First-principles data

tetragonal KPdPS$_{4}$ (space group P4$_{2}$/mnm), at 300 K by r2SCAN+rVV10 => median speed (heat carriers along the best direction) 2.4 km/s, median lifetime (heat carriers along the best direction) 1.7 ps